* rhombohedral Sb$_{2}$Te$_{3}$ (R$\bar{3}$m), Cd-on-Sb substitution, sublattice concentration 1/14: r²SCAN+D3(BJ) calculated widest gap near the Fermi level 0.567 eV, calculated gap between filled and empty levels 0.000 eV; vs experiment: undoped Sb2Te3 (R-3m): band gap 0.3 eV (300 K)